Calculations on the (N<sub>O</sub>–N<sub>O</sub>) defect complex in ZnO (charge -1, spin 1/2, about Cs symmetry, nucleus: Zn with 1 N at 1.93 Å and 3 O at 2.00 to 2.01 Å, 1.93 Å from the atom with the most spin, mean of 2 alike) with PBEsol on HSE06 geometries yield a quadrupole coupling constant of ⁶⁷Zn of -19.0 MHz and a net unpaired spin inside the atomic Voronoi polyhedron of 0.010 electrons.

With HSE06, we obtain for the (Li<sub>Zn</sub>–Si<sub>Ga</sub>) defect complex in InGaZnO<sub>4</sub> [P2/m, monoclinic] (Ga and Zn ordered in rows, charge +1, spin 1/2, about C1 symmetry, nucleus: Zn with 4 O at 1.97 to 2.03 Å, 2.03 Å from the atom with the most spin) a quadrupole coupling constant of ⁶⁷Zn of 13.4 MHz, a quadrupolar asymmetry parameter η<sub>Q</sub> of 0.45, a net unpaired spin inside the atomic Voronoi polyhedron of -0.001 electrons, a N<sub>s</sub>↑ − N<sub>s</sub>↓ in the atom's PAW sphere of -0.003 electrons, a N<sub>p</sub>↑ − N<sub>p</sub>↓ in the atom's PAW sphere of -0.005 electrons and an atomic d spin population ρ<sub>d</sub> (PAW sphere) of 0.007 electrons.